[PBE] BaSrHf2O6(100) surface [No. 121], 5.8-Å-thick slab: electron affinity χ = 1.4 eV
[PBE0@PBE] Sb4Se3Te3, nanosheet: electron affinity χ = 4.4 eV